Calculated properties

[r²SCAN] monoclinic SrLaMgRuO6 (No. 7): mh at 22° to the (100) plane normal = 8.1 m0, effective mass of holes in the b direction = 8.9 m0, effective hole mass 3° away from the [10−1] direction = 16 m0
[r²SCAN] tetragonal Mg3Ga2Cr12Se24 (No. 119): m* of holes parallel to the (001) plane = 3.3 m0, effective hole mass along the crystallographic c axis = 37 m0
[r²SCAN+U+rVV10] trigonal Rb3CaMn2Br9 (No. 164): m* of holes parallel to the (001) plane = 2.4 m0, effective hole mass along the crystallographic c axis = 6.2 m0
[r²SCAN] monoclinic Li3(NH)(NH2) (No. 6): effective mass of holes in the b direction = 0.77 m0, effective hole mass parallel to a = 5.5 m0
[r²SCAN+U+rVV10] monoclinic RbMnICl2 (No. 11): effective hole mass 17° away from the [101] direction = 5.2 m0, effective mass of holes in the b direction = 7.3 m0, effective hole mass 9° away from the [10−1] direction = 12 m0
[r²SCAN+rVV10] CsLiCeS3 (P21/m): hole effective mass at 7° from the c axis = 2.9 m0, effective mass of holes in the b direction = 4.4 m0, mh at 7° to the (100) plane normal = 22 m0
[r²SCAN] ZnSnAsP (R3m): m* of holes parallel to the (001) plane = 0.26 m0, effective hole mass along the crystallographic c axis = 1.1 m0
[r²SCAN+U] tetragonal NiScTeO6 (No. 102): m* of holes parallel to the (001) plane = 1.8 m0, effective hole mass along the crystallographic c axis = 2.3 m0